First-principles data

crystal	space group	functional	bulk modulus [GPa]
V<sub>10</sub>Cr	C2/m	PBEsol	203
B<sub>4</sub>P<sub>2</sub>AsSb	P3m1	GFN1-xTB (tight binding)	151
TiTe<sub>3</sub>	P4/mmm	r²SCAN	56
MgPtSn	F-43m	PBEsol	101